Computed values

[r²SCAN] CoY2Si3 (Fmmm, No. 69): states at the Fermi level per eV per atom of its element (Y 4d) = 0.40, states at the Fermi level per eV per atom of its element (Co 3d) = 0.72, states at the Fermi level per eV per atom of its element (Si 3p) = 0.13